Computed values

Task: estimate the r2SCAN result for rhombohedral Y₂CrFe in No. 160.
Answer: n(Y 4d) per atom summed over filled states 2.0, DOS-weighted average of E − EF over occupied Y 4d states -1.29 eV, n(Cr 3d) per atom summed over filled states 5.1, DOS-weighted average of E − EF over occupied Cr 3d states -2.36 eV, n(Fe 3d) per atom summed over filled states 6.7 and DOS-weighted average of E − EF over occupied Fe 3d states -2.76 eV

Task: estimate the r2SCAN result for Y2MgRh4Ge3 in P-4m2.
Answer: n(Y 4d) per atom summed over filled states 1.9, DOS-weighted average of E − EF over occupied Y 4d states -2.68 eV, n(Rh 4d) per atom summed over filled states 8.5, DOS-weighted average of E − EF over occupied Rh 4d states -2.78 eV, n(Ge 4s) per atom summed over filled states 1.4 and DOS-weighted average of E − EF over occupied Ge 4s states -9.45 eV

Task: estimate the r²SCAN+U result for Tl3VF6 in R-3m.
Answer: n(F 2p) per atom summed over filled states 5.6 and centroid of the occupied F 2p PDOS (E_VBM = 0) -4.58 eV

Q: What does r2SCAN give for monoclinic CsPrSiO₄ in No. 11?
A: The n(Cs 5p) per atom summed over filled states is 5.9, the centroid of the occupied Cs 5p PDOS (E_VBM = 0) is -6.46 eV, the n(Pr 5d) per atom summed over filled states is 1.2, the centroid of the occupied Pr 5d PDOS (E_VBM = 0) is -2.19 eV, the n(Si 3p) per atom summed over filled states is 0.9 and the centroid of the occupied Si 3p PDOS (E_VBM = 0) is -3.21 eV.

Task: estimate the r2SCAN result for trigonal Hf₄CP₂N in No. 164.
Answer: n(Hf 5d) per atom summed over filled states 2.8, DOS-weighted average of E − EF over occupied Hf 5d states -3.51 eV, n(C 2p) per atom summed over filled states 3.4, DOS-weighted average of E − EF over occupied C 2p states -3.37 eV, n(P 3p) per atom summed over filled states 3.8 and DOS-weighted average of E − EF over occupied P 3p states -3.48 eV

Q: What does r2SCAN give for hexagonal Sc₃PdPtIn₃ in No. 174?
A: The n(In 5s) per atom summed over filled states is 1.2, the DOS-weighted average of E − EF over occupied In 5s states is -5.85 eV, the n(In 5p) per atom summed over filled states is 2.4 and the DOS-weighted average of E − EF over occupied In 5p states is -2.74 eV.

Q: What does r²SCAN+rVV10 give for monoclinic Cs₂CeAs₂O₆ in No. 12?
A: The n(As 4s) per atom summed over filled states is 1.2, the centroid of the occupied As 4s PDOS (E_VBM = 0) is -7.08 eV, the n(As 4p) per atom summed over filled states is 1.8, the centroid of the occupied As 4p PDOS (E_VBM = 0) is -3.67 eV, the n(O 2p) per atom summed over filled states is 4.9 and the centroid of the occupied O 2p PDOS (E_VBM = 0) is -2.65 eV.

Q: What does r²SCAN+rVV10 give for trigonal Sc₂PBr₂ in No. 164?
A: The n(Sc 3d) per atom summed over filled states is 1.8, the DOS-weighted average of E − EF over occupied Sc 3d states is -3.40 eV, the n(P 3p) per atom summed over filled states is 4.1, the DOS-weighted average of E − EF over occupied P 3p states is -3.61 eV, the n(Br 4p) per atom summed over filled states is 5.4 and the DOS-weighted average of E − EF over occupied Br 4p states is -4.93 eV.

Q: What does r²SCAN+U give for monoclinic Ni₃Mn₃Te₂O₁₆ in No. 8?
A: The n(Te 5p) per atom summed over filled states is 1.2, the centroid of the occupied Te 5p PDOS (E_VBM = 0) is -6.60 eV, the n(O 2p) per atom summed over filled states is 4.9 and the centroid of the occupied O 2p PDOS (E_VBM = 0) is -3.70 eV.

Task: estimate the r²SCAN+U+rVV10 result for monoclinic K₃TiCl₆ in No. 14.
Answer: n(K 3p) per atom summed over filled states 6.0, centroid of the occupied K 3p PDOS (E_VBM = 0) -12.92 eV, n(Ti 3d) per atom summed over filled states 2.4, n(Cl 3p) per atom summed over filled states 5.6 and centroid of the occupied Cl 3p PDOS (E_VBM = 0) -2.92 eV

Q: What does r2SCAN give for orthorhombic Mg₂Pt₅Sb in No. 55?
A: The n(Pt 5d) per atom summed over filled states is 9.2, the DOS-weighted average of E − EF over occupied Pt 5d states is -3.73 eV, the n(Sb 5s) per atom summed over filled states is 1.6, the DOS-weighted average of E − EF over occupied Sb 5s states is -11.13 eV, the n(Sb 5p) per atom summed over filled states is 3.5 and the DOS-weighted average of E − EF over occupied Sb 5p states is -5.47 eV.

Task: estimate the r2SCAN result for rhombohedral Mg₁₆MnAl₁₂ in No. 160.
Answer: n(Mn 3d) per atom summed over filled states 5.6, DOS-weighted average of E − EF over occupied Mn 3d states -3.40 eV, n(Al 3p) per atom summed over filled states 3.0 and DOS-weighted average of E − EF over occupied Al 3p states -3.26 eV